Calculated properties

According to vdW-DF3-opt1, Cs2PtH4(100) surface [P42/mnm] (6.1 Å film) has a valence band maximum below the vacuum level of 4.33 eV.
At the SevenNet-0 (machine-learned potential) level, lanthanum incorporated on the scandium sublattice (site 1 of 3) in Sc3MnS6 [R3] (1 in 9) shows a substitution energy E_sub of -0.39 eV.